| Crystal | Case | Method | Remark | Cl 2p3/2 binding energy shift relative to Cl bonded to Al in gas-phase Al2Cl6 [eV] | Cl 2p3/2 CLS in the initial-state approximation, relative to Cl bonded to Al in isolated Al2Cl6 molecules [eV] | Final-state contribution to the Cl 2p3/2 core-level shift relative to Cl bonded to Al in gas-phase Al2Cl6 [eV] |
|---|---|---|---|---|---|---|
| hydroxylated α-Al2O3(0001), with 15.3 bridging OH per nm² | Cl atom (bonded to Al; accepting an H bond from O; Cl-Al 2.19 Å; one of 3 alike) of intact adsorbed Al2Cl6, coverage 0.73 per nm² | r2SCAN ΔSCF on r2SCAN+rVV10 geometries | not checked against measurements; partly dissociated, with a bond stretched by over 18% | -4.00 | -3.04 | -0.96 |